First-principles data

Mg2CdZnS4 [Cm] | r2SCAN+D3(BJ)-ATM | hole mass (harmonic mean over directions): 0.758 m_e
ordered Ba0.5Ca0.5WS4 [I-4] | r2SCAN+D3(BJ) | hole mass (harmonic mean over directions): 1.506 m_e | highest zone-centre vibration of the computed cell: 486.4 cm⁻¹